Computed values

Q: What does PBE give for InAlSbAs (space group R3m)?
A: The calculated energy band gap is 0.0 eV.

Task: estimate the PBE0 result for a free-standing 2D crystal of MgCdCl4.
Answer: calculated energy band gap 6.5 eV

Q: What does HSE06 give for ZrSn2S3Se3 (space group P3m1) (at the lattice parameters of TiSn2S3Se3) (remark: doubtful: the step to a band edge, which was taken from another method's bands, may not hold here)?
A: The calculated energy band gap is 0.6 eV.

Q: What does PBEsol give for HfTa2Nb2N5 (space group I4mm) (+1.6% biaxial strain in the (001) plane, other dimensions held)?
A: The calculated energy band gap is 0.0 eV.

Task: estimate the PW91 result for CdHgSTe (space group P3m1) (-2% equibiaxial strain in (0001)).
Answer: calculated energy band gap 0.0 eV

Task: estimate the HSE06 result for GeZn2O3 (space group P3m1).
Answer: calculated energy band gap 1.1 eV

Q: What does PBE+D3(BJ) give for TeSe5 (space group C2) (remark: doubtful: it relaxed to a cell whose proportions differ from the given one's by over 8%)?
A: The calculated energy band gap is 0.3 eV.

Q: What does PBE+D3(BJ) give for HfZrS4 (space group P-3m1)?
A: The calculated energy band gap is 0.7 eV.